DFT results

WC predicts that NaLiH2 (P4/mmm) (remark: doubtful: it includes the strain energy of another functional's geometry) has an excess enthalpy over a mechanical mixture of Fm-3m LiH and Fm-3m NaH of 65.03 meV per atom.